Computed values

Crystal, Symmetry, Case, Theory, Remark, Specific surface energy [J/m2]
Ti4Pd4Au3, "I4/mmm, No. 139", "(101) face, 9.9 Å thick film", EAM (force field), -, 1.47
MnRu2As, "Fm-3m, No. 225", "(110) face, 8.4 Å thick film", WC, doubtful: it includes the strain energy of another functional's geometry, 1.61
Pb2FeTaO6, "I4/m, No. 87", "(100) face, 8.4 Å thick film", rMS-RPBEl, not the ground state; doubtful: it includes the strain energy of another functional's geometry, 0.74
ScZrRuAg, "P4mm, No. 99", "(110) face, 4.5 Å thick film", r2SCAN, -, 1.40
ZrCoNiSn, "F-43m, No. 216", "(110) face, 8.8 Å thick film", r2SCAN, -, 1.48
Ti3V, Cmcm, "(010) surface, 8.4 Å film", r2SCAN, -, 1.94
Hf2Si, "I4/mcm, No. 140", "(100) face, 6.5 Å thick film", r2SCAN, -, 2.78
Pd6ZnSi, "I4/mmm, No. 139", "(100) face, 8.1 Å thick film", HSE03, doubtful: it includes the strain energy of another functional's geometry, 1.26
LaHS2, "P21/m, No. 11", "(100) face, 15.6 Å thick film", HSEsol, doubtful: it includes the strain energy of another functional's geometry, 0.58
Sc3RhGa2, "P4/mmm, No. 123", "(110) face, 4.6 Å thick film", PBEsol, -, 1.47
GaB2As2Sb, Imm2, "(100) surface, 3.5 Å film", HSE06, doubtful: it includes the strain energy of another functional's geometry, 0.58
SrMgSn, "Pnma, No. 62", "(100) face, 16.2 Å thick film", LDA, doubtful: it includes the strain energy of another functional's geometry, 1.02
YTiNbIr2, "I-4m2, No. 119", "(100) face, 4.3 Å thick film", PET-OMAD-S (machine-learned potential), -, 1.79
TiW8, "I4/mmm, No. 139", "(110) face, 13.4 Å thick film", r²SCAN+rVV10, doubtful: it includes the strain energy of another functional's geometry, 3.79
VPd, "P4/nmm, No. 129", "(100) face, 9.2 Å thick film", PBEsol, -, 2.34
Ti3MoPt, Cmcm, "(001) surface, 8.8 Å film", EAM (force field), -, 1.65
ScTiNi, P-62m, "(10-10) surface, 14.5 Å film", PBEsol, -, 2.16
Sr4BiTe2Br, "I4/mmm, No. 139", "(100) face, 9.9 Å thick film", HSE06, -, 0.31
BiCoO3, "Pnma, No. 62", "(100) face, 10.9 Å thick film", r²SCAN+rVV10, -, 1.33
AgSbS2, "P2/c, No. 13", "(100) face, 9.8 Å thick film", PBEsol, -, 0.22
Hf3NiGe2, Pnma, "(100) surface, 15.9 Å film", PET-OMat-S (machine-learned potential), -, 1.63
CsAuS, "Cmcm, No. 63", "(010) face, 8.4 Å thick film", TM, -, 0.30
TmZnSn2, "P4/nmm, No. 129", "(100) face, 4.4 Å thick film", PET-OMat-S (machine-learned potential), -, 0.82
MgPtAgGa, "F-43m, No. 216", "(110) face, 11.1 Å thick film", BLYP, doubtful: it includes the strain energy of another functional's geometry, 0.15
Au2Al, "Pnma, No. 62", "(001) face, 17.7 Å thick film", r2SCAN, -, 1.17
shcherbinaite (V2O5), -, "(100) face, 3.5 Å thick film", HSE06, -, 0.33
URuB4, Cmmm, "(010) surface, 4.7 Å film", r2SCAN, -, 2.92
MgLaSn, P4/nmm, "(100) surface, 18.4 Å film", HSE06, doubtful: it includes the strain energy of another functional's geometry, 0.98
WRh, "P4/mmm, No. 123", "(110) face, 11.6 Å thick film", WC, doubtful: it includes the strain energy of another functional's geometry, 3.52
AgSnCrSe3, "Cmcm, No. 63", "(110) face, 10.8 Å thick film", PET-OMat-S (machine-learned potential), -, 0.36
W2IrRh, "I4/mmm, No. 139", "(100) face, 7.7 Å thick film", PET-OMat-S (machine-learned potential), -, 3.13
TiTaWAl, "F-43m, No. 216", "(110) face, 6.7 Å thick film", HSE06, doubtful: it includes the strain energy of another functional's geometry, 2.53